First-principles data

bare Mo(110) versus amorphous Si3N4 with 4.3 NH2 and 4.3 NH per nm², initial uptake of bis(cyclopentadienyl)dihydridomolybdenum after the inhibitor acetylacetone (enol) (100 Pa; a layer with a one-molecule gap in each cell wherever it stays), precursor gas at 10 Pa by transition-state theory on rev-vdW-DF2//r2SCAN+rVV10 (no better than guessing on published processes) (remark: this method missed its lab check on sticking probabilities; first steps on ideal surfaces, not a film's selectivity; one patch of a glass that a learned potential made; the slab has a lower form; this approach missed its lab check on selectivity; uptake on Mo(110) may be too high) => log10[uptake rate on Mo(110) / uptake rate on Si3N4] at 150 °C 2.1, log10[uptake rate on Mo(110) / uptake rate on Si3N4] at 250 °C 1.8, log10[uptake rate on Mo(110) / uptake rate on Si3N4] at 350 °C 1.6